Simulation summary

formula & system & functional & remark & harm. freq. [cm⁻¹] \\
\hline
α-cristobalite SiO2(101) with 4.9 single silanols per nm² & band of the O-H stretch of hydrogen-bonded OH bonded to Hf and Si (one mode per cell) at the reacting site after the step Hf-O-H* + InMe3 → Hf-O-InMe2* + CH4 (earlier: HfCl4 binds at O-H and loses Cl as HCl, then H2O replaces the grafted group's Cl with OH, releasing HCl (three times)), 1.6 nm² cell & rev-vdW-DF2 & such values missed their lab check in r2SCAN+rVV10; the product may have lower forms & 3497 \\